Simulation summary

- GeSiC3 [R-3m], silicon-site phosphorus (PSi), 1 in 8: PBEsol energy of substitution 1.2 eV
- Li2Ag2TiS4 [I-42m], V substituting for Ti, 1 in 4: vdW-DF-C09 (remark: doubtful: it includes the strain energy of another functional's geometry) energy of substitution 2.1 eV
- PtCoO2 [R-3m], cobalt-site nickel (NiCo), 1 in 7: r2SCAN+rVV10 energy of substitution 0.7 eV
- Zr2Ti2GeSi [P4mm], In substituting for Si, 1 in 4: r2SCAN energy of substitution 2.1 eV
- CrPt2Al4 [C2/m], aluminum-site germanium (GeAl) (11-fold site), 1 in 24: PBEsol energy of substitution 1.1 eV
- PtAu2Zn [P4mm], zinc-site aluminum (AlZn), 1 in 8: mBEEF (remark: doubtful: it includes the strain energy of another functional's geometry) energy of substitution -1.3 eV
- TiCu3Zn4 [P4/mmm], copper-site manganese (MnCu) (site 2 of 3), 1 in 12: SevenNet-l3i5 (machine-learned potential) (remark: doubtful: it relaxed to a cell whose proportions differ from the given one's by over 8%) energy of substitution -0.2 eV
- Te2Br [Pnma], bromine-site iodine (IBr) (site 2 of 2), 1 in 16: LDA (remark: doubtful: it includes the strain energy of another functional's geometry) energy of substitution 0.3 eV